{"compound": "4H-SiC", "system": "scandium substituting for silicon next to vanadium substituting for silicon, 4H polytype, charge +1, spin 1/2, on the quasi-cubic site of Si and the quasi-cubic site of Si, about C1 symmetry, nucleus: V with 4 C at 1.83 to 1.93 Å, part of the defect, 5.13 Å from the atom with the most spin", "method": "DFT-HSE06", "remark": "transition-metal guests' couplings missed their lab check", "isotropic ⁵¹V hyperfine coupling a [MHz]": 1.41, "axial ⁵¹V hyperfine coupling b (A∥ = a + 2b) [MHz]": -0.29}